Task: estimate the DD-r2SCANH result for neutral La on the Nb site in La2NbO5 (No. 87) (32-atom cell).
Answer: theoretical maximum bandgap in the neighbourhood of the Fermi energy 3.145 eV and theoretical occupied-unoccupied gap 3.145 eV

Task: estimate the r2SCAN+rVV10 result for HfTe (No. 129).
Answer: a 3.703 Å, lattice parameter c 7.220 Å, theoretical density 10.27 g/cm³, mean nearest-neighbour distance 2.931 Å and average nearest-neighbor distance around Hf (CN = 9) 3.033 Å